Calculated properties

Q: What does r²SCAN give for rhombohedral intermetallic RhCo4(10-11) [R-3m] (6.6 Å film)?
A: The magnetic moment per atom is 1.7 μB/atom.

Task: estimate the r²SCAN result for cubic intermetallic Ti2CrCo(110) [Fm-3m] (8.4 Å film) (remark: doubtful).
Answer: magnetic moment per atom 0.6 μB/atom

Task: estimate the HSE result for tetragonal In4WMoNa2F12 [I4/mmm] (remark: doubtful: a missing or small moment may come from starting with too little spin, or none).
Answer: magnetic moment per atom 0.1 μB/atom

Q: What does HSE give for orthorhombic intermetallic Ni5Au [Cmmm] (remark: doubtful: the cell isn't fully relaxed)?
A: The magnetic moment per atom is 0.8 μB/atom.

Task: estimate the HSE12s result for tetragonal intermetallic MoCo8 [I4/mmm].
Answer: magnetic moment per atom 1.7 μB/atom

Q: What does HSE give for rhombohedral intermetallic RuCo6(10-11) [R-3] (8.3 Å film)?
A: The magnetic moment per atom is 1.9 μB/atom.

Q: What does GGA-PBEsol give for orthorhombic titanium hafnium niobium oxide TiHf2NbO8(010) [Cmmm] (10.2 Å film)?
A: The magnetic moment per atom is 0.0 μB/atom.

Q: What does r²SCAN give for a (101) film of intermetallic Ta3WRu2 (about 9 Å thick ({310} on the underlying cubic axes), with Co for the outermost Ru)?
A: The magnetic moment per atom is 0.2 μB/atom.

Q: What does r²SCAN give for tetragonal intermetallic Nb5WMn4(101) [P4/mmm] (12.0 Å film)?
A: The magnetic moment per atom is 0.4 μB/atom.

Task: estimate the WC result for tetragonal intermetallic Nb2CrRu(110) [P4/mmm] (4.4 Å film).
Answer: magnetic moment per atom 0.4 μB/atom

Task: estimate the GGA-PBEsol result for rhombohedral intermetallic Fe6Ga(0001) [R-3m] (17.1 Å film).
Answer: magnetic moment per atom 1.9 μB/atom

Q: What does r2SCAN+rVV10 give for a sheet of monoclinic silver chromium thiophosphate [P2/c] (1 layer) (remark: not the ground state)?
A: The magnetic moment per atom is 0.3 μB/atom.

Task: estimate the rVV10 result for copper(II) molybdate-III(100) (13.9 Å film) (remark: not the ground state).
Answer: magnetic moment per atom 0.2 μB/atom

Task: estimate the HLE16 result for CuMnBiSe3 [P21/m] (remark: not the ground state).
Answer: magnetic moment per atom 0.8 μB/atom

Q: What does GGA-PBEsol give for a (100) film of intermetallic FePt2Ni (about 9 Å thick, with Mn for the outermost Fe)?
A: The magnetic moment per atom is 1.2 μB/atom.

Task: estimate the vdW-DF-C09 result for monoclinic intermetallic VMoCu10 [C2/m].
Answer: magnetic moment per atom 0.2 μB/atom

Task: estimate the r²SCAN result for tetragonal intermetallic Ti2Au3(100) [P4/nmm] (8.4 Å film).
Answer: magnetic moment per atom 0.2 μB/atom

Q: What does PBEsol+SOC give for the (10-11) surface of Ti7Co6 [R-3m] (4.2 Å film)?
A: The magnetic moment per atom is 0.2 μB/atom.

Q: What does r²SCAN give for a (100) film of CoCdOS (about 11 Å thick (on the ordered crystal's own axes), with Zn for the outermost Cd) (remark: doubtful: the cells may differ in a second way, such as a distortion that only some of them made, so their differences needn't come from the stated change)?
A: The magnetic moment per atom is 0.5 μB/atom.

Q: What does r2SCAN+rVV10 give for the (110) surface of Sc3Co2Pd [P4/mmm] (4.4 Å film)?
A: The magnetic moment per atom is 0.2 μB/atom.

Task: estimate the r²SCAN result for a (100) film of intermetallic Co3Pt2Ni4 (about 11 Å thick (on the ordered crystal's own axes)).
Answer: magnetic moment per atom 1.1 μB/atom

Q: What does r²SCAN give for α-Sr2VO4 [I4/mmm]?
A: The magnetic moment per atom is 0.1 μB/atom.

Q: What does PBEsol+SOC give for hexagonal neptunium tribromide [P63/m]?
A: The magnetic moment per atom is 0.9 μB/atom.

Task: estimate the r2SCAN+rVV10 result for orthorhombic intermetallic Y2FeIrGa4 [Amm2] (remark: not the ground state).
Answer: magnetic moment per atom 0.3 μB/atom